Calculated properties

| Formula | Space group | System | Functional | Calculated band gap [eV] |
|---|---|---|---|---|
| TiTaW6 | No. 47 | - | DFT (r2SCAN) | 0.00 |
| La2PtAlSi2 | No. 44 | - | DFT (r2SCAN) | 0.00 |
| In2GaAlO6 | No. 187 | - | rSCAN | 2.44 |
| NaSr2LaTi4O12 | No. 111 | under biaxial strain of -1.6% in the (001) plane | DFT (PBE) | 1.90 |
| TaZr2N3 | No. 139 | uniaxial [100] strain of +4.5%, laterally clamped | DFT (r2SCAN) | 0.00 |
| Ca3AsPO8 | No. 160 | - | HSE06@PBE | 6.43 |
| SbSe3 | P4/mmm | +3.6% shear strain between [001] and [100] | PBEsol+D3+SOC | 0.00 |
| La2LuAlO6 | No. 12 | uniaxial [001] strain of +1.6%, laterally clamped | HSE06@PBE | 5.84 |
| InGaBiI | P63mc | - | vdW-DF-cx | 0.00 |
| ZrHfSe2Te2 | - | sheet | DFT-LDA | 0.00 |
| Sr2SnTiO6 | No. 87 | - | DFT-LDA | 3.03 |
| LiInSeTe | No. 24 | - | HSE06@PBE | 2.10 |